First-principles data

We ran r²SCAN on orthorhombic La$_{2}$Zn$_{2}$Sn (No. 71) and found that its density of states within about 0.2 eV of the Fermi level is 0.921 states/eV per atom, its Drude plasma energy (mean over directions) is 3.763 eV and its resistivity times mean free path, ρλ (mean over directions) is 13.69 10⁻¹⁶ Ω m².

When NbRu3 (Pmm2) (on the lattice of MoRu3) is calculated with GGA-PBEsol, the density of states within about 0.2 eV of the Fermi level is 1.089 states/eV per atom, the mean Fermi velocity is 3.719 10⁵ m/s, the Drude plasma energy (mean over directions) is 6.432 eV and the resistivity times mean free path, ρλ (mean over directions) is 5.745 10⁻¹⁶ Ω m².

We ran DFT-LDA on tetragonal Al$_{4}$PAs$_{2}$Sb (No. 111) and found that its energy of formation is -0.39 eV/atom.

When orthorhombic Co$_{2}$TaSi$_{2}$ (No. 69) is calculated with DFT-LDA, the theoretical band gap is 0.00 eV.

We ran GGA-PBEsol on rhombohedral Bi$_{2}$ScAlO$_{6}$ (No. 146) (+0.75% biaxial strain in the (0001) plane) and found that its static permittivity is 47.9.

When K2GeSeTe (P21/m) is calculated with HSE, the theoretical band gap is 1.26 eV.

We ran GW (G0W0 from HSE06) on cubic ScAuGe (No. 216) (+1.6% uniaxial strain along [111]) and found that its theoretical smallest direct gap is 1.072 eV.

We ran HSE on RbSbO2 (C2/c) and found that its theoretical band gap is 3.27 eV.

We ran r²SCAN on monoclinic Ca$_{2}$HfZrSb$_{4}$ (No. 10) and found that its energy of formation is -0.95 eV/atom.

We ran PBE0-1/3 on tetragonal LiCuIn$_{2}$Se$_{4}$ (No. 121) and found that its shear modulus (Hill average) is 20.34 GPa, its Young's modulus (Hill average) is 53.34 GPa, its elastic constant C11 is 65.87 GPa, its elastic constant C12 is 42.98 GPa, its elastic constant C13 is 37.18 GPa and its elastic constant C33 is 59.40 GPa.

We ran r2SCAN-L on orthorhombic Au$_{2}$SiSe$_{3}$ (No. 44) (remark: doubtful: it includes the strain energy of another functional's geometry) and found that its energy of formation is -0.05 eV/atom.

When ordered Rb0.5K1.5Po (P-4m2) is calculated with r²SCAN, the density is 3.401 g/cm³, the mean distance to the nearest neighbour is 3.654 Å, the lattice constant a is 5.985 Å, the lattice constant c is 8.462 Å, the mean distance from K to its 4 nearest neighbours is 3.654 Å and the mean distance from Rb to its 4 nearest neighbours is 3.697 Å.